| crystal | space group | system | theory | remark | result |
|---|---|---|---|---|---|
| 4H-SiC(0001), with one H on each top Si atom | - | etch step (*C)3SiH + H2O(g) → (*C)3Si(OH) + H2(g) (H2O replacing H), 0.98 nm² cell | r²SCAN+rVV10 | on the hexagonally stacked one of this polytype's two terraces | Si-O distance at the transition state (a bond that the reaction forms) 1.87 Å; H-H distance at the transition state (a bond that the reaction forms) 1.18 Å; scissile O–H bond length in the transition structure 1.09 Å; scissile Si–H bond length in the transition structure 1.80 Å; lower limit of the transition-state imaginary vibrational frequency 1007 1/cm |
| the Ru-rich antiphase boundary on (1 0 0) with displacement vector 1/2[1 -1 1] in CsCl-type RuAl | - | - | PBEsol + Landauer transport | the same calculation in r2SCAN missed its lab check on pure metals' clean boundaries | specific resistance 3.54 fΩ m²; average electron reflection coefficient 81.9 %; conductance per area from the Landauer formula 0.2314 ×10¹⁵ S/m² |
| gaseous Mg(SH) | - | name: (sulfanyl)magnesium | ωB97X-D3(BJ) | - | Mg Hirshfeld charge 0.34 e; Hirshfeld charge q(SH) -0.34 e; Hirshfeld spin density on Mg 0.89; Hirshfeld spin population on the sulfanyl ligand 0.11 |
| orthorhombic disilicon dinitride oxide (Si2N2O) | Cmc2_1 | point defect Al_Si, charge +1, spin 1, about C1 symmetry, nucleus: O with 2 Si at 1.61 to 1.64 Å, 2.71 Å from the atom with the most spin | HSE | - | p-projected spin magnetization within the atom's PAW sphere 0.028 electrons |
| Pt5SnP | P4/mmm | r2SCAN structure | LAK + Boltzmann transport with a constant mean free path | the same calculation in r2SCAN missed its lab check; the lattice has imaginary phonons at 295 K in one or more functionals; a component's sign depends on the scattering that is assumed | weak-field ordinary Hall coefficient at 295 K with the magnetic field along the a axis -2.42 ×10⁻¹⁰ m³/C; normal Hall coefficient at 295 K in a weak magnetic field parallel to c (negative for n-type conduction) -3.64 ×10⁻¹⁰ m³/C; low-field ordinary Hall constant at 295 K, averaged over field directions (positive if hole-like) -2.83 ×10⁻¹⁰ m³/C |
| H2 on clean β-Ga2O3(010) | - | coverage 0.73 per nm², reacted: split into H (on Ga) and H (on O), 1 H-H bond opened | RPBE-D3//r²SCAN+rVV10 | the surface is metastable, as it has a lower form; other products may be lower | energy of reactive adsorption from the gas phase, negative for exothermic adsorption -0.83 eV |
| cubic aluminium (Al) | Fm-3m | point defect Vac_Al, larger 256-site supercell | r²SCAN | this method missed its lab check on diffusion in compounds, but not in pure metals | formation energy 0.70 eV |
| aqueous-phase scission of the Si–Si bond in SiH3-SiH3 (a molecular model of silicon) by NH3 | - | extra explicit H2O: 3, etchant: 1 mol/L, pathway: direct, no adduct | DLPNO-CCSD(T)/CBS//B3LYP-D4 plus ωB97M-V/SMD solvation | this method missed its lab check | free energy of the pre-reaction complex with respect to the isolated reactants at 25 °C 30.6 kJ mol⁻¹; Gibbs free energy of the intermediate (bond cleaved, new group on the central atom) relative to the separated reactants at 25 °C 140.1 kJ mol⁻¹; Gibbs free energy change from the isolated reactants to the second transition state (involving 2 H transfers) at 25 °C 155.9 kJ mol⁻¹; Gibbs energy ΔG of the post-reactive complex relative to the reactants at infinite separation (25 °C) -35.6 kJ mol⁻¹ |
| amorphous In-Ga-Zn oxide (In:Ga:Zn = 1:3:2) | - | Ga atom (bonded to 5 O; to 4 O without the defect; 2.76 Å from the defect) at interstitial H (charge -1; as H on metal; nearest metals Ga at 1.6 Å, Ga at 2.4 Å, Zn at 2.4 Å, Ga at 2.8 Å and Zn at 2.9 Å) | r²SCAN | not checked against measurements; a learned potential made the glass; usually not the lowest form at this charge; includes a lasting rearrangement of the glass; without the cell's charged background, about 0.2 eV higher per unit of positive charge; with the core hole its sign may differ | initial-state Ga 1s binding energy relative to the average for gallium in the defect-free film 0.11 eV; ΔEB(Ga 1s, initial state) with respect to the same site in the defect-free cell -0.02 eV |
| monoclinic indium gallium zinc oxide (InGaZnO4) | P2/m | migration of the Au interstitial, with its cations ordered, path: the lowest for long-range travel along one line, charge +1 | r²SCAN | depends on the cell's size; not checked against measurements | diffusion barrier 1.00 eV |
| amorphous indium gallium zinc oxide with an atomic ratio of In:Ga:Zn = 5:1:3 | - | O atom (bonded to 2 In and 2 Zn at 1.96 to 2.18 Å), quenched, defect-free, sample ID 2 | r²SCAN | such values missed their lab check; a learned potential made the glass; the sign means little, as η is near 1 | C_Q (e²qQ/h) of ¹⁷O 1.83 MHz; quadrupolar asymmetry 0.90 |
| 2-atom Ag cluster on the bare α-Al2O3(0001) surface | - | energetically preferred flat adsorption geometry | r²SCAN+rVV10 | the flat form isn't level | shortest Ag-Ag bond length in the cluster 2.60 Å; minimum distance to surface O atoms 2.29 Å; Bader net charge on the supported cluster (positive = electron-deficient) 0.00 e; net Hirshfeld spin moment of the cluster 0.0 μ_B; cluster/support interaction energy with the isolated cluster kept at its adsorbed geometry (positive for attraction) 1.88 eV |
| a 6-atom Ta cluster on α-cristobalite SiO2(101) with 4.9 single silanols per nm² | - | unreacted with the surface | r²SCAN+rVV10 | this method missed its lab check; may include a change of the surface itself; rests on an intact structure that is metastable against reacting with the surface; the flat form isn't level | energy of the heaped or upright form less the flat-lying form -3.95 eV |
| reaction MoCl4* + B* → MoCl3* + BCl* on the Mo(110) surface | - | - | r²SCAN+rVV10//rev-vdW-DF2 | the same calculation in rev-vdW-DF2 missed its lab check; further bonds break past the saddle; the top lies below the separated reactants or products | ΔE‡ from the separately adsorbed reactants 1.10 eV |
| first transition state in the aqueous cleavage of the Zn-O bond of Zn(OH)(H2O)2-OSn(OH)3 (a cluster model of an oxide of In, Ga, Zn or Sn, such as IGZO or ITO) by H3PO4 | - | 3 further explicit waters, etchant at 1 mol/L, a path on which the metal first binds the new group; at this point: Zn-O forms | B3LYP-D4/C-PCM | - | Zn–O distance to the leaving group 1.998 Å; imaginary frequency magnitude 80 1/cm; length of the forming Zn–O bond 2.664 Å; ∠(incoming group···central atom–leaving group) 68 ° |
| AlN(0001) slab with a mixed top termination of 75% Al–NH2 and 25% Al–NH3 | - | intact adsorbed ZrCl4, at a coverage of 1.00/nm² | r²SCAN on r²SCAN+rVV10 geometries | the slab has an unscreened polarization field | ΔE_vac relative to the adsorbate-free surface 2.81 eV |